Calculated properties

According to r2SCAN+rVV10, harmonic, KBa2SrPOTe in Imm2 (element: Ba) has an RMS displacement of Ba along one axis at 298 K (r2SCAN+rVV10) of 0.152 Å.